PbMn3(PO4)3 (Imma) was studied in r2SCAN+U, where its bulk modulus equals 107 GPa. Within r2SCAN meta-GGA, ZrV2B6 (P6/mmm) is found to have a volume of 8.8 A^3/atom. Within r2SCAN meta-GGA, Ni12Sn3Te (P4/mmm) is found to have a shortest Ni–Sn bond length of 2.59 Å, a minimum Ni–Ni interatomic distance of 2.60 Å and a shortest Ni–Te bond length of 2.61 Å. La6SbSe2S3 (C2/m) was studied in r2SCAN+rVV10, where its R(450 nm) equals 24 %, its R(550 nm) equals 19 %, its R(633 nm) equals 18 % and its R(650 nm) equals 22 %. Within r2SCAN shifted to the HSE06 gap, AuGaCr4S8 (F-43m) is found to have a static refractive index n(0) of 3.07, an electronic dielectric constant of 9.44, a real part of the complex refractive index at 589 nm of 3.92, a direct absorption onset at α = 1 μm⁻¹ of 1.64 eV, a calculated optical absorption onset relative to Eg of 0.09 eV and a direct absorption onset at α = 10 μm⁻¹ of 2.25 eV. ScCoCuAl (F-43m) was studied in r2SCAN meta-GGA, where its interband ε2 at 3 eV equals 9.3 and its interband ε2 at 5 eV equals 11. C8H10Cu2I3NO2 (P-1) was studied in r2SCAN+rVV10, where its nitrogen electric field gradient (Vzz) equals -1.69 ×10²¹ V/m², its EFG asymmetry parameter η at the N site equals 0.11, its N NQCC (absolute value) equals 0.835 MHz and its frequency of the uppermost N NQR line equals 0.650 MHz. Within r2SCAN+rVV10, C11H9FN2O5 (P-1) is found to have an average partial charge on carbon by Bader partitioning of 0.61 e, an average partial charge on hydrogen by Bader partitioning of 0.32 e, an average partial charge on oxygen by Bader partitioning of -1.24 e, an average partial charge on nitrogen by Bader partitioning of -1.34 e and an average partial charge on fluorine by Bader partitioning of -0.68 e. Within r2SCAN meta-GGA, NiPt (Pmc2_1) is found to have a density of states at the Fermi level of 0.99 per eV per atom. CsUTaS6 (P312) was studied in r2SCAN+rVV10, where its basal-plane hole effective mass equals 1.7 m0 and its mh* (∥ c) equals 1.6 m0. C9H7ClN2S2 (P2_1) was studied in r2SCAN+rVV10, where its energy above the ground-state hull equals 323 meV/atom, its E_coh per atom equals 4.85 eV atom⁻¹ and its crystal density equals 1.61 g/cm³. Ba3Sr2Mg3 (Immm) was studied in r2SCAN meta-GGA, where its E_form equals -0.03 eV atom⁻¹.